First-principles data

Crystal, Symmetry, System, Theory, Remark, Result
orthorhombic Ca2LaPt2PdSn3, No. 38, -, optPBE-vdW, -, density of states N(E) averaged over approximately EF ± 0.2 eV 0.557 states/eV per atom
Mn2PtPdNi4, Pmm2, -, r2SCAN, -, density of states N(E) averaged over approximately EF ± 0.2 eV 0.539 states/eV per atom; spin polarization near EF -34.95 %; maximum site-projected spin moment 3.832 μB
tetragonal intermetallic TiMoRu2, No. 123, -0.8% biaxial strain in the (100) plane, TPSS, "doubtful: the average over energy may be far from the value at the Fermi level itself, and can even change the other way", density of states N(E) averaged over approximately EF ± 0.2 eV 0.741 states/eV per atom
cubic intermetallic Pt7Pb, No. 225, -, MS-B86bl, "doubtful: the average over energy may be far from the value at the Fermi level itself, and can even change the other way", density of states N(E) averaged over approximately EF ± 0.2 eV 1.147 states/eV per atom